Simulation summary

r2SCAN run on YbNiAl (P-62m, hexagonal), (10-10) facet, slab thickness = 11.4 Å finished: work function Φ = 2.87 eV
r2SCAN run on RhCo2Al3 (P4/mmm, tetragonal), (110) facet, slab thickness = 6.1 Å (remark: doubtful) finished: work function Φ = 4.89 eV